According to HSE06+D3, cadmium bismuth sulfide (CdBi2S4) (R-3m, rhombohedral) ([1-100] axis strained uniaxially by -1.5%) has a calculated smallest direct gap of 1.697 eV, an energy relative to the unstrained cell of 1.464 meV/atom and a uniaxial stress, positive in tension of -1.205 GPa. At the SCAN+rVV10 level, TlI-type SnS (under biaxial strain of +1% in the (001) plane) shows a calculated smallest direct gap of 0.905 eV. Experiment gives unstrained SnS (orthorhombic, Pnma) a smallest direct gap of 1.3 eV.